DFT results

Compound  Space group  Method  Mean electron mass [electron masses]
tetragonal Ag2Lu2Sr3O5Se2  I4/mmm, no. 139  r2SCAN  0.32
tetragonal GaAuMg2S4  I-42m, no. 121  HSE06  0.22